Calculated properties

NbTaCSe₂ (C2/m, no. 12) by rVV10 => formation energy from the elements -0.75 eV atom⁻¹